At the HSE06 level, La₅RuPb₃ [P6₃/mcm] (r2SCAN-relaxed structure) shows a (ρ₀λ)_a, constant mean free path of 69.8 ×10⁻¹⁶ Ω m², a ρ₀λ product along c (constant mean free path approximation) of 19.4 ×10⁻¹⁶ Ω m² and a resistivity scaling figure of merit ρλ (constant-λ approximation, from orientation-averaged σ) of 37.4 ×10⁻¹⁶ Ω m².

At the HSE06 level, LaSn [Cmcm] (r2SCAN-optimized geometry with lattice parameters c < a < b) shows a (ρ₀λ)_a, constant mean free path of 89.0 ×10⁻¹⁶ Ω m², a b-axis ρ₀λ figure of merit in the constant-mean-free-path approximation of 40.6 ×10⁻¹⁶ Ω m², a ρ₀λ product along c (constant mean free path approximation) of 10.9 ×10⁻¹⁶ Ω m² and a resistivity scaling figure of merit ρλ (constant-λ approximation, from orientation-averaged σ) of 23.4 ×10⁻¹⁶ Ω m².

At the GGA-PBEsol level, NiAs-type CuSn (r2SCAN-relaxed structure) shows a (ρ₀λ)_a, constant mean free path of 8.53 ×10⁻¹⁶ Ω m², a ρ₀λ product along c (constant mean free path approximation) of 10.1 ×10⁻¹⁶ Ω m² and a resistivity scaling figure of merit ρλ (constant-λ approximation, from orientation-averaged σ) of 9.00 ×10⁻¹⁶ Ω m².

According to r²SCAN, IrCuB [Fdd2] (r2SCAN-optimized geometry with lattice parameters c < a < b) has a (ρ₀λ)_a, constant mean free path of 47.1 ×10⁻¹⁶ Ω m², a b-axis ρ₀λ figure of merit in the constant-mean-free-path approximation of 37.6 ×10⁻¹⁶ Ω m², a ρ₀λ product along c (constant mean free path approximation) of 31.9 ×10⁻¹⁶ Ω m² and a resistivity scaling figure of merit ρλ (constant-λ approximation, from orientation-averaged σ) of 37.9 ×10⁻¹⁶ Ω m².